{"compound": "CH3CH2OH(ad) → CH3CH2O(ad) + H(ad) on EtCp/Ru(0001) (EtCp precoverage 1.9 × 10¹⁴ cm⁻²)", "system": "1.59 nm² cell", "method": "RPBE//rev-vdW-DF2", "remark": "the reactant is unbound in this method, so this means little", "activation barrier from the adsorbed reactant [eV]": 0.44}
{"compound": "decomposition of surface-bound CHCHCHCHCC to surface-bound CHCCHCHCC and hydrogen adatom on Mo(110)", "method": "optB88-vdW//rev-vdW-DF2", "remark": "the same calculation in rev-vdW-DF2 missed its lab check", "activation barrier from the adsorbed reactant [eV]": 0.28}
{"compound": "decomposition of surface-bound CF3CO to surface-bound CF2CO and fluorine adatom on Rh(211)", "method": "r2SCAN+rVV10//rev-vdW-DF2", "remark": "the same calculation in rev-vdW-DF2 missed its lab check; the slab's lower magnetic state isn't used", "activation barrier from the adsorbed reactant [eV]": 0.86}
{"compound": "surface reaction COOH_ads → CO_ads + OH_ads over Ir(111)", "method": "rev-vdW-DF2", "remark": "this method missed its lab check", "activation barrier from the adsorbed reactant [eV]": 0.46}